We ran PBE0-D3(BJ)/SMD//B3LYP-D4 on the HCl + SiF(OH)₂(OSiH₃) reaction yielding SiH₃(OH) + SiFCl(OH)₂ in water (pure water as a continuum only, non-dissociated solutes at 1 mol/L) (remark: checked against only a few measurements) and found that its ΔG_rxn at 25 °C is 15.8 kJ mol⁻¹.

When the CH₃C(O)OOH + GeF₂(SiH₃)₂ reaction yielding CH₃COOH + GeF₂(SiH₃)(OSiH₃) in water (pure water as a continuum only, non-dissociated solutes at 1 mol/L) is calculated with DLPNO-CCSD(T)/CBS//B3LYP-D4 plus ωB97M-V/SMD solvation (remark: checked against only a few measurements), the ΔG_rxn at 25 °C is -459.4 kJ mol⁻¹.

We ran DLPNO-CCSD(T)/CBS//B3LYP-D4 plus ωB97M-V/SMD solvation on the aqueous reaction H2O + H8O6Si4 (SMILES O[Si]1(O)O[SiH2]O[SiH2]O[SiH2]O1) → Si(OH)3(OSiH2OSiH2OSiH2OH) (pure water as a continuum only, non-dissociated solutes at 1 mol/L) (remark: checked against only a few measurements) and found that its ΔG_rxn at 25 °C is 32.8 kJ mol⁻¹.

When the CH₃C(O)OOH + SiH₂(OH)(GeH₃) reaction yielding CH₃COOH + SiH₂(OH)(OGeH₃) in water (pure water as a continuum only, non-dissociated solutes at 1 mol/L) is calculated with PBE0-D3(BJ)/SMD//B3LYP-D4 (remark: checked against only a few measurements), the ΔG_rxn at 25 °C is -440.8 kJ mol⁻¹.